Computed values

- Ba₅Bi₂OTe (space group P4/mmm), holes: HSE06 + spin-orbit coupling absolute Seebeck coefficient S(T = 600 K) at doping level N = 1e+18 cm⁻³ 360 μV/K, absolute Seebeck coefficient S(T = 600 K) at doping level N = 1e+19 cm⁻³ 213 μV/K, absolute Seebeck coefficient S(T = 600 K) at doping level N = 1e+20 cm⁻³ 60 μV/K
- LaMoN₃ (space group C2/c), holes: HSE06 + spin-orbit coupling absolute Seebeck coefficient S(T = 600 K) at doping level N = 1e+18 cm⁻³ 790 μV/K, absolute Seebeck coefficient S(T = 600 K) at doping level N = 1e+19 cm⁻³ 591 μV/K, absolute Seebeck coefficient S(T = 600 K) at doping level N = 1e+20 cm⁻³ 394 μV/K, absolute Seebeck coefficient S(T = 600 K) at doping level N = 1e+21 cm⁻³ 201 μV/K